* AgCa₂Sr (P4/mmm): DFT (r2SCAN) calculated VBM–CBM gap 0.00 eV
* AsAuFLa (P4/nmm): hybrid DFT (HSE06) calculated VBM–CBM gap 0.00 eV
* Br₄I₂Rb₂Te (I4/mmm): hybrid DFT (HSE06) calculated VBM–CBM gap 1.92 eV
* HfK₄Pu₃S₈ (R3̄m): r²SCAN+rVV10 closest Hf–S contact distance 2.60 angstrom, closest Pu–S contact distance 2.80 angstrom, closest K–S contact distance 3.13 angstrom